First-principles data

## Mo<sub>2</sub>Zr<sub>2</sub>S<sub>7</sub>Br (space group P3m1, #156), intermediate defect pair
revPBE results
remark: doubtful
density of states within about 0.4 eV of the Fermi energy: 0.367 states/eV per atom

## delafossite InCuO<sub>2</sub> (space group R-3m, #166), (10-10)-oriented surface, 4.8 Å thick
PET-OMAD-S+D3(BJ) (machine-learned potential) results
surface energy γ: 1.77 J/m²

## Heusler FeCo2Ge (space group Fm-3m)
SevenNet-0 (machine-learned potential) results
volume: 11.8 A^3/atom

## HfGeO<sub>4</sub> (space group Cmmm, #65)
HSE06@PBE results
calculated band gap E<sub>g</sub>: 3.17 eV